Q: What does PBEsol give for the (110) surface of Ti2VFe in P4/mmm (8.3 Å film)?
A: The E_vac − EF is 4.3 eV.

Q: What does r²SCAN+SOC give for the (110) surface of MgTaIrZn in F-43m (8.9 Å film)?
A: The E_vac − EF is 4.4 eV.

Q: What does PBEsol give for the (110) surface of La2RhSn4 in Amm2 (8.1 Å film)?
A: The E_vac − EF is 3.6 eV.

Task: estimate the HSE06 result for tetragonal V-Cr compound V4Cr5 (110) in I4/mmm, #139 (slab thickness = 18.3 Å).
Answer: E_vac − EF 4.9 eV

Task: estimate the PBEsol result for a (110)-oriented film of Ti-W-Rh compound Ti2WRh (thickness ≈ 9 Å, Zr substituted for the outermost Ti).
Answer: E_vac − EF 4.2 eV

Task: estimate the vdW-DF result for the (11-20) facet of hexagonal nickel tin antimonide (Ni2SnSb) in P-6m2, #187 (slab thickness = 5.9 Å).
Answer: E_vac − EF 4.3 eV

Task: estimate the PBEsol result for the (11-20) surface of PdNiF2 in R-3m (5.7 Å film).
Answer: E_vac − EF 4.4 eV

Q: What does PBEsol give for a neutral missing Sn atom (next to 6 S) in a sheet of TaSn3S6Se2 (36-atom host supercell) (remark: doubtful)?
A: The E_vac − EF is 6.1 eV.

Task: estimate the BEEF-vdW result for monoclinic Nb-W-Mo compound Nb3WMo2 (010) in Cm, #8 (slab thickness = 8.0 Å).
Answer: E_vac − EF 4.0 eV

Q: What does HSE06 give for the (10-10) surface of CoMoAs2 in P63/mmc (14.8 Å film)?
A: The E_vac − EF is 4.9 eV.

Q: What does PBEsol give for the (11-20) facet of rhombohedral titanium aluminum nitride (TiAlN2) in R-3m, #166 (slab thickness = 4.3 Å)?
A: The E_vac − EF is 3.7 eV.

Q: What does LDA give for the (11-20) surface of Ti4SiC2As in P-6m2 (6.2 Å film)?
A: The E_vac − EF is 3.4 eV.

Q: What does r2SCAN give for a neutral missing Hf atom in a sheet of hafnium titanium telluride (Hf2TiTe6) (27-atom host supercell)?
A: The E_vac − EF is 5.4 eV.

Task: estimate the HSEsol result for a (111)-oriented film of palladium nickel nitride (Pd2Ni6N) (around 8 Å in thickness, indices relative to the ordered structure's axes) (remark: doubtful: this k-mesh is coarse for a metal).
Answer: E_vac − EF 5.3 eV

Q: What does HISS give for a (001)-oriented film of magnesium yttrium selenide (MgY2Se3) (around 9 Å in thickness, indices relative to the ordered structure's axes, outermost Y exchanged for Sc) (remark: doubtful: this k-mesh is coarse for a metal)?
A: The E_vac − EF is 2.1 eV.

Task: estimate the optPBE-vdW result for NiAs-type IrSb (11-20) (slab thickness = 8.0 Å).
Answer: E_vac − EF 5.1 eV

Q: What does r2SCAN give for rhombohedral Ti-Ta-Ru-Cu compound Ti4TaRu3Cu2 (11-20) in R3m, #160 (slab thickness = 8.7 Å)?
A: The E_vac − EF is 4.4 eV.

Task: estimate the r2SCAN result for the (100) surface of PbTe3 in P4/nmm (8.9 Å film).
Answer: E_vac − EF 4.5 eV

Q: What does HSE06 give for the (010) facet of orthorhombic tantalum niobium molybdenum phosphide (TaNbMoP3) in Amm2, #38 (slab thickness = 4.9 Å) (remark: doubtful: the cells may differ in a second way, such as a distortion that only some of them made, so their differences needn't come from the stated change)?
A: The E_vac − EF is 4.4 eV.

Task: estimate the r²SCAN+SOC result for monoclinic Ba-Sr-Ca compound Ba2Sr3Ca4 (100) in C2/m, #12 (slab thickness = 8.3 Å).
Answer: E_vac − EF 2.6 eV

Task: estimate the LDA result for orthorhombic Sc-Ni-Cu compound Sc3NiCu2 (010) in Cmmm, #65 (slab thickness = 20.2 Å).
Answer: E_vac − EF 3.7 eV

Q: What does PBEsol give for a (100)-oriented film of Ni-Ag-Zn compound NiAgZn4 (thickness ≈ 13 Å, indexed as {001} in the underlying tetragonal cell, Cd substituted for the outermost Zn)?
A: The E_vac − EF is 3.9 eV.

Q: What does PBEsol give for a (010) film of Ru2PtGa3 (about 13 Å thick ({110} on the underlying cubic axes), with Fe for the outermost Ru)?
A: The E_vac − EF is 4.5 eV.

Q: What does PBEsol give for the (100) facet of monoclinic thallium iron sulfide (TlFeS2) in C2/m, #12 (slab thickness = 10.1 Å) (remark: not the ground state; doubtful)?
A: The E_vac − EF is 4.1 eV.